Simulation summary

amorphous oxide with a metal composition of In:Ga:Zn = 1:2:1, O atom (bonded to 1 In and 2 Ga; 3.50 Å from the defect) at interstitial H (charge -1; as a hydroxyl; nearest metals In at 2.5 Å, In at 2.6 Å, In at 2.6 Å, Ga at 2.9 Å and In at 3.0 Å) by DFT-r2SCAN (remark: not checked against measurements; a learned potential made the glass; it may ionize in a larger cell; metals trap two of the electrons, and in HSE06 such forms are almost never as stable as charge +1; includes a lasting rearrangement of the glass; without the cell's charged background, about 0.2 eV higher per unit of positive charge; with the core hole its sign may differ) -> O 1s binding energy shift in the initial-state approximation, relative to the O mean in the pristine film -0.04 eV, initial-state oxygen 1s core-electron binding energy minus that of the same atom without the defect 0.10 eV
amorphous InGaZnO4 cooled from the melt at 3 K/ps, O atom (bonded to 2 In and 2 Zn; 2.88 Å from the defect) at interstitial H (charge -1; as H on metal; nearest metals Zn at 1.6 Å, Ga at 2.0 Å, Zn at 2.2 Å, Zn at 2.8 Å and Ga at 2.9 Å) by DFT-r2SCAN (remark: not checked against measurements; a learned potential made the glass; usually not the lowest form at this charge; without the cell's charged background, about 0.2 eV higher per unit of positive charge; with the core hole its sign may differ) -> O 1s binding energy shift in the initial-state approximation, relative to the O mean in the pristine film -0.35 eV, initial-state oxygen 1s core-electron binding energy minus that of the same atom without the defect -0.05 eV
non-crystalline In-Zn oxide of metal composition In:Zn = 1:3, O atom (bonded to 2 In and 2 Zn; 3.24 Å from the defect) at an O vacancy (charge 0; the missing O was bonded to 2 In and 2 Zn; nearest metals Zn at 1.5 Å, In at 1.9 Å, In at 2.4 Å, Zn at 2.6 Å and Zn at 3.0 Å) by DFT-r2SCAN (remark: not checked against measurements; a learned potential made the glass; it may ionize in a larger cell; includes a lasting rearrangement of the glass; with the core hole its sign may differ) -> O 1s binding energy shift in the initial-state approximation, relative to the O mean in the pristine film -0.06 eV, initial-state oxygen 1s core-electron binding energy minus that of the same atom without the defect -0.20 eV
non-crystalline In-Ga oxide of metal composition In:Ga = 2:1, O atom (bonded to 3 In and 1 Ga; 2.76 Å from the defect) at interstitial H (charge +1; as a hydroxyl; nearest metals In at 2.5 Å, In at 2.6 Å, Ga at 2.6 Å, In at 2.6 Å and In at 2.7 Å) by DFT-r2SCAN (remark: not checked against measurements; a learned potential made the glass; without the cell's charged background, about 0.2 eV higher per unit of positive charge; with the core hole its sign may differ) -> O 1s binding energy shift in the initial-state approximation, relative to the O mean in the pristine film 0.22 eV, initial-state oxygen 1s core-electron binding energy minus that of the same atom without the defect 0.10 eV
amorphous In-Ga-Zn oxide (In:Ga:Zn = 4:2:3), O atom (bonded to 2 In and 2 Zn; 3.48 Å from the defect) at an O vacancy holding one H (charge +1; as H on metal; the missing O was bonded to 3 In; nearest metals In at 2.0 Å, In at 2.5 Å, Zn at 2.8 Å, In at 2.9 Å and In at 3.3 Å) by DFT-r2SCAN (remark: not checked against measurements; a learned potential made the glass; without the cell's charged background, about 0.2 eV higher per unit of positive charge; with the core hole its sign may differ) -> O 1s binding energy shift in the initial-state approximation, relative to the O mean in the pristine film 0.07 eV, initial-state oxygen 1s core-electron binding energy minus that of the same atom without the defect 0.12 eV
non-crystalline In-Zn oxide of metal composition In:Zn = 1:1, O atom (bonded to 4 In; 2.38 Å from the defect) at an O vacancy holding one H (charge +1; as H on metal; the missing O was bonded to 4 In; nearest metals In at 2.1 Å, In at 2.2 Å, In at 2.2 Å, In at 2.4 Å and Zn at 3.5 Å) by DFT-r2SCAN (remark: not checked against measurements; a learned potential made the glass; without the cell's charged background, about 0.2 eV higher per unit of positive charge; with the core hole its sign may differ) -> O 1s binding energy shift in the initial-state approximation, relative to the O mean in the pristine film 0.39 eV, initial-state oxygen 1s core-electron binding energy minus that of the same atom without the defect 0.23 eV
amorphous In2O3, O atom (bonded to 4 In; 3.20 Å from the defect) at an O vacancy holding one H (charge +1; as H on metal; the missing O was bonded to 4 In; nearest metals In at 1.9 Å, In at 2.2 Å, In at 2.3 Å, In at 2.5 Å and In at 3.7 Å) by DFT-r2SCAN (remark: not checked against measurements; a learned potential made the glass; without the cell's charged background, about 0.2 eV higher per unit of positive charge; with the core hole its sign may differ) -> O 1s binding energy shift in the initial-state approximation, relative to the O mean in the pristine film 0.08 eV, initial-state oxygen 1s core-electron binding energy minus that of the same atom without the defect 0.05 eV
amorphous oxide with a metal composition of In:Ga:Zn = 1:3:6, O atom (bonded to 1 Ga and 3 Zn; 3.99 Å from the defect) at interstitial H (charge -1; as a hydroxyl; nearest metals Ga at 2.3 Å, Zn at 2.4 Å, Zn at 2.5 Å, Zn at 2.6 Å and Zn at 2.6 Å) by DFT-r2SCAN (remark: not checked against measurements; a learned potential made the glass; metals trap two of the electrons, and in HSE06 such forms are almost never as stable as charge +1; includes a lasting rearrangement of the glass; without the cell's charged background, about 0.2 eV higher per unit of positive charge; with the core hole its sign may differ) -> O 1s binding energy shift in the initial-state approximation, relative to the O mean in the pristine film -0.31 eV, initial-state oxygen 1s core-electron binding energy minus that of the same atom without the defect 0.17 eV
amorphous In-Ga-Zn oxide (In:Ga:Zn = 4:1:1), O atom (bonded to 3 In and 1 Ga; 2.45 Å from the defect) at an O vacancy holding one H (charge +1; as H on metal; the missing O was bonded to 2 In and 2 Ga; nearest metals Ga at 1.8 Å, Ga at 2.0 Å, In at 2.3 Å, In at 2.4 Å and Ga at 3.4 Å) by DFT-r2SCAN (remark: not checked against measurements; a learned potential made the glass; without the cell's charged background, about 0.2 eV higher per unit of positive charge; with the core hole its sign may differ) -> O 1s binding energy shift in the initial-state approximation, relative to the O mean in the pristine film 0.35 eV, initial-state oxygen 1s core-electron binding energy minus that of the same atom without the defect 0.48 eV
non-crystalline In-Ga oxide of metal composition In:Ga = 3:1, O atom (bonded to 4 In; 3.55 Å from the defect) at interstitial H (charge +1; as a hydroxyl; nearest metals In at 2.6 Å, In at 2.7 Å, In at 2.8 Å, Ga at 2.9 Å and In at 3.5 Å) by DFT-r2SCAN (remark: not checked against measurements; a learned potential made the glass; without the cell's charged background, about 0.2 eV higher per unit of positive charge; with the core hole its sign may differ) -> O 1s binding energy shift in the initial-state approximation, relative to the O mean in the pristine film 0.20 eV, initial-state oxygen 1s core-electron binding energy minus that of the same atom without the defect 0.33 eV
amorphous oxide with a metal composition of In:Ga:Zn = 1:3:2, O atom (of a hydroxyl; neighbours Zn at 1.99 Å (which has 4 O), Ga at 2.10 Å (5 O); H at 0.981 Å; 0.98 Å from the defect) at interstitial H (charge -1; as a hydroxyl; nearest metals Zn at 2.3 Å, Ga at 2.4 Å, Ga at 2.4 Å, In at 2.8 Å and In at 3.2 Å) by DFT-r2SCAN (remark: not checked against measurements; a learned potential made the glass; metals trap two of the electrons, and in HSE06 such forms are almost never as stable as charge +1; includes a lasting rearrangement of the glass; without the cell's charged background, about 0.2 eV higher per unit of positive charge; with the core hole its sign may differ) -> O 1s binding energy shift in the initial-state approximation, relative to the O mean in the pristine film 0.84 eV, initial-state oxygen 1s core-electron binding energy minus that of the same atom without the defect 0.98 eV
amorphous In-Ga-Zn oxide (In:Ga:Zn = 5:1:6), O atom (bonded to 2 In and 1 Zn; 2.59 Å from the defect) at interstitial H (charge -1; as H on metal; nearest metals Zn at 1.7 Å, In at 2.0 Å, In at 2.6 Å, Zn at 3.0 Å and Ga at 3.1 Å) by DFT-r2SCAN (remark: not checked against measurements; a learned potential made the glass; usually not the lowest form at this charge; without the cell's charged background, about 0.2 eV higher per unit of positive charge; with the core hole its sign may differ) -> O 1s binding energy shift in the initial-state approximation, relative to the O mean in the pristine film -0.15 eV, initial-state oxygen 1s core-electron binding energy minus that of the same atom without the defect 0.11 eV
amorphous Ga-Zn oxide (Ga:Zn = 1:1), O atom (bonded to 1 Ga and 3 Zn; 2.60 Å from the defect) at an O vacancy holding one H (charge -1; as H on metal; the missing O was bonded to 3 Ga; nearest metals Ga at 1.8 Å, Ga at 1.9 Å, Ga at 2.3 Å, Zn at 3.1 Å and Zn at 3.2 Å) by DFT-r2SCAN (remark: not checked against measurements; a learned potential made the glass; metals trap two of the electrons, and in HSE06 such forms are almost never as stable as charge +1; without the cell's charged background, about 0.2 eV higher per unit of positive charge; with the core hole its sign may differ) -> O 1s binding energy shift in the initial-state approximation, relative to the O mean in the pristine film 0.17 eV, initial-state oxygen 1s core-electron binding energy minus that of the same atom without the defect -0.22 eV
amorphous Ga2O3, O atom (neighbours Ga at 1.86 Å (which has 4 O), Ga at 1.89 Å (5 O), Ga at 1.94 Å (5 O)), defect-free, quenched sample 1 by DFT-r2SCAN (remark: not checked against measurements; a learned potential made the glass) -> O 1s binding energy shift in the initial-state approximation, relative to the O mean in the pristine film 0.36 eV
amorphous In-Ga-Zn oxide (In:Ga:Zn = 3:2:1), O atom (bonded to 1 In, 2 Ga and 1 Zn; 3.17 Å from the defect) at an O vacancy holding one H (charge +1; as H on metal; the missing O was bonded to 2 In and 2 Ga; nearest metals In at 2.0 Å, Ga at 2.3 Å, In at 2.3 Å, Ga at 2.4 Å and In at 2.9 Å) by DFT-r2SCAN (remark: not checked against measurements; a learned potential made the glass; without the cell's charged background, about 0.2 eV higher per unit of positive charge; with the core hole its sign may differ) -> O 1s binding energy shift in the initial-state approximation, relative to the O mean in the pristine film -0.46 eV, initial-state oxygen 1s core-electron binding energy minus that of the same atom without the defect 0.13 eV
amorphous oxide with a metal composition of In:Ga:Zn = 5:1:3, O atom (bonded to 2 In and 2 Zn; 3.47 Å from the defect) at an O vacancy holding one H (charge -1; as H on metal; the missing O was bonded to 2 In, 1 Ga and 1 Zn; nearest metals Ga at 2.0 Å, In at 2.2 Å, In at 2.2 Å, Zn at 2.3 Å and In at 3.4 Å) by DFT-r2SCAN (remark: not checked against measurements; a learned potential made the glass; it may ionize in a larger cell; metals trap two of the electrons, and in HSE06 such forms are almost never as stable as charge +1; without the cell's charged background, about 0.2 eV higher per unit of positive charge; with the core hole its sign may differ) -> O 1s binding energy shift in the initial-state approximation, relative to the O mean in the pristine film -0.22 eV, initial-state oxygen 1s core-electron binding energy minus that of the same atom without the defect 0.18 eV